PBE run on rhombohedral BiFeO₃ (space group R3c, #161), -3% biaxial strain in the (10-10) plane (remark: not the ground state) finished: total magnetic moment per atom = 0.72 Bohr magnetons per atom; vs expt.: BiFeO3 (perovskite): saturation moment per atom 0.01 μB (in a saturating field, 5 K, weak ferromagnetism of canted antiferromagnet, epitaxial film, SQUID magnetometry)
r²SCAN run on SrNi2HfO6 (space group R-3c) finished: total magnetic moment per atom = 0.20 Bohr magnetons per atom
optB88-vdW run on Sr2IrNiO6 (space group I4/m), at 8 GPa finished: total magnetic moment per atom = 0.48 Bohr magnetons per atom
PBEsol run on TaMnGa₂ (space group Cmmm, #65) finished: total magnetic moment per atom = 0.66 Bohr magnetons per atom